DFT results

crystal	system	theory	remark	estimated residual outward kinetic energy of OH after escape, for a recoil energy of 7.634 eV [eV]	estimated residual outward kinetic energy of OH after escape, for a recoil energy of 9.308 eV [eV]
fluorinated monoclinic HfO2(001), with 7.6 bridging F per nm², then modified (added HF: 0.9 per nm²)	recoil ejection of OH from the surface, COM kick to OH along the outward normal, 2 O-Hf bonds to slab, group's O at depth 0.96 Å from topmost atom, A_cell = 1.06 nm², T = 0 K	r2SCAN molecular dynamics	not checked against measurements	0.34	2.19